First-principles data

amorphous In-Zn mixed oxide with a molar In-to-Zn ratio of 2:1, O atom (bonded to 3 In and 2 Zn; 2.76 Å from the defect) at an O vacancy holding one H (charge +1; as H on metal; the missing O was bonded to 3 In; nearest metals In at 2.0 Å, In at 2.3 Å, In at 2.4 Å, In at 3.1 Å and In at 3.2 Å) by DFT-r2SCAN (remark: not checked against measurements; a learned potential made the glass; the structure isn't a minimum in HSE06; without the cell's charged background, about 0.2 eV higher per unit of positive charge; with the core hole its sign may differ) → ΔE_B(O 1s, initial state) with respect to the pristine-film O average 0.41 eV, change in the atom's initial-state O 1s binding energy on introducing the defect 0.20 eV
amorphous In-Zn mixed oxide with a molar In-to-Zn ratio of 1:3, O atom (bonded to 2 In and 1 Zn; 3.71 Å from the defect) at an O vacancy with one H 3.4 Å away (charge -1; as H on metal; the missing O was bonded to 4 Zn; the metals nearest to the vacant site are In at 1.8 Å, Zn at 1.9 Å, Zn at 1.9 Å, Zn at 2.7 Å and Zn at 3.1 Å) by DFT-r2SCAN (remark: not checked against measurements; a learned potential made the glass; it may ionize in a larger cell; metals trap two of the electrons, and in HSE06 such forms are almost never as stable as charge +1; without the cell's charged background, about 0.2 eV higher per unit of positive charge; with the core hole its sign may differ) → ΔE_B(O 1s, initial state) with respect to the pristine-film O average -0.52 eV, change in the atom's initial-state O 1s binding energy on introducing the defect -0.07 eV
amorphous oxide with a metal composition of In:Ga:Zn = 1:1:4, O atom (neighbours Ga at 1.87 Å (which has 4 O), Zn at 2.00 Å (4 O), Zn at 2.07 Å (4 O), Zn at 2.15 Å (4 O); 3.15 Å from the defect) at an O vacancy (charge +2; the missing O was bonded to 1 In, 1 Ga and 2 Zn; nearest metals Zn at 2.6 Å, In at 2.6 Å, Ga at 2.7 Å, Zn at 2.8 Å and Ga at 3.2 Å) by DFT-r2SCAN (remark: not checked against measurements; a learned potential made the glass; without the cell's charged background, about 0.2 eV higher per unit of positive charge; with the core hole its sign may differ) → ΔE_B(O 1s, initial state) with respect to the pristine-film O average 0.82 eV, change in the atom's initial-state O 1s binding energy on introducing the defect 0.76 eV
amorphous oxide with a metal composition of In:Ga:Zn = 5:1:6, O atom (bonded to 2 In and 2 Zn; 3.02 Å from the defect) at an O vacancy with one H 2.6 Å away (charge -1; as H on metal; the missing O was bonded to 2 In and 2 Zn; the metals nearest to the vacant site are In at 1.6 Å, In at 1.9 Å, Zn at 2.6 Å, Zn at 2.7 Å and Zn at 2.9 Å) by DFT-r2SCAN (remark: not checked against measurements; a learned potential made the glass; it may ionize in a larger cell; metals trap two of the electrons, and in HSE06 such forms are almost never as stable as charge +1; without the cell's charged background, about 0.2 eV higher per unit of positive charge; with the core hole its sign may differ) → ΔE_B(O 1s, initial state) with respect to the pristine-film O average 0.16 eV, change in the atom's initial-state O 1s binding energy on introducing the defect 0.00 eV